LDA gives Zn substituting for Pt in PtTe in R-3m (1 in 14) (remark: doubtful: it includes the strain energy of another functional's geometry) a ΔE_sub of 0.7 eV.

OFR2 predicts that an atomically thin sheet of Hf₂PSe₂ in R3̄m (2-layer slab) (remark: doubtful) has a WF of 5.1 eV.

LAK predicts that antimony at the phosphorus position (Sb_P) (next to 3 B) in Al₂B₃P₄As in R3m (1-in-16 replacement) has a computed largest E_g near the Fermi energy of 1.229 eV and a computed energy gap between occupied and unoccupied states of 1.229 eV.

r2SCAN+SOC gives neutral antisite tin on the gold sublattice (Sn_Au) (4-fold site) in Ba₂Au₃Zn₄Sn in C222 (supercell of 30 atoms) a DOS within ~0.4 eV of E_F of 0.434 states/eV per atom.

vdW-DF3-opt2 gives gallium at the silicon position (Ga_Si) (site 1 of 2) in Ge₃Si₂C in P3m1 (1-in-18 replacement) a DOS within ~0.4 eV of E_F of 0.097 states/eV per atom.

GGA-PBEsol predicts that CaLaRh₄In₂ in P6̄m2 has a lowest q = 0 optical phonon frequency ν_opt (minus sign if imaginary) of 48.02 1/cm.

GGA-PBEsol predicts that a neutral silicon vacancy defect (Vac_Si) (5-fold site) in La₂Ir₄GeSi₃ in P4̄m2 (supercell of 30 atoms) has a DOS within ~0.4 eV of E_F of 0.519 states/eV per atom.

HSE gives Ni₃In₄ in C2/m a DOS within ~0.2 eV of E_F of 0.381 states/eV per atom.

GGA-PBEsol gives a (10-11) film of PtAg (about 9 Å thick ({20-21} on the underlying hexagonal axes)) a DOS within ~0.2 eV of E_F of 0.830 states/eV per atom.

rev-vdW-DF2 predicts that a (001)-oriented surface of Nb₂W₈Mo in C2/m (film thickness 13.7 Å) has a WF of 4.1 eV.

r²SCAN gives a neutral Tl vacancy in Tl2CuNiF6 in P4/mmm (30-atom cell) (remark: not the ground state) a largest local magnetic moment (spin contribution) of 1.812 μB.

GGA-PBEsol gives Au₅Ag₄Al in P4/mmm (remark: without LO-TO splitting) a highest-frequency Γ mode without LO–TO splitting of 277 1/cm.